{"compound": "titanium tantalum selenide (TiTa2Se4)", "space_group": "C2/m, no. 12", "system": "(010) slab, 8.5 Å film", "method": "HISS", "net moment [μB per atom]": 0.23}